DFT results

formula  symmetry  theory  result
C6H12Cl2MnN4O2  No. 14  HSE  calculated smallest valence-to-conduction band separation at the same k-point 5.02 eV
FeCsF4  No. 129  HSE  calculated smallest valence-to-conduction band separation at the same k-point 4.88 eV
CeTl2GeS4  No. 10  HSE  calculated smallest valence-to-conduction band separation at the same k-point 0.97 eV; calculated band gap with SOC 0.83 eV; calculated minimum direct band gap with spin-orbit coupling 0.85 eV
Hg2GeF8  No. 12  HSE  calculated smallest valence-to-conduction band separation at the same k-point 4.02 eV; calculated band gap with SOC 3.34 eV; calculated minimum direct band gap with spin-orbit coupling 3.82 eV
EuKPS4  No. 11  r²SCAN+rVV10  calculated smallest valence-to-conduction band separation at the same k-point 0.44 eV
SrI2·6H2O  P321  HSE  calculated smallest valence-to-conduction band separation at the same k-point 4.49 eV; calculated band gap with SOC 4.37 eV; calculated minimum direct band gap with spin-orbit coupling 4.37 eV
BiRhTi  No. 216  HSE  calculated smallest valence-to-conduction band separation at the same k-point 2.06 eV; calculated band gap with SOC 1.22 eV; calculated minimum direct band gap with spin-orbit coupling 2.07 eV
GeRuSe  No. 31  HSE  calculated smallest valence-to-conduction band separation at the same k-point 1.49 eV; calculated band gap with SOC 1.10 eV